Computed values

Cs₈K₂Cu₂O₄TeS in I4/mmm, No. 139 by hybrid DFT (HSE06) => energy of mixing from Cs4KCuO2Te and Cs4KCuO2S in the P4/mmm structure -0.587 meV/atom
Y₂Cr₂C₃ in C2/m, No. 12, substitutional P impurity at the C site (3-fold site), on 1 of 12 sublattice sites by hybrid DFT (HSE06) => density of states within about 0.4 eV of the Fermi level 0.385 states/eV per atom
Ag₂CuInSe₄ in I4̄2m, No. 121 by DFT (r2SCAN) => volume 23 Å³ per atom
Sr₂Pd₃AsP₂ in Immm, No. 71, neutral As interstitial, 32-atom supercell by DFT-PBEsol => density of states within about 0.4 eV of the Fermi level 0.352 states/eV per atom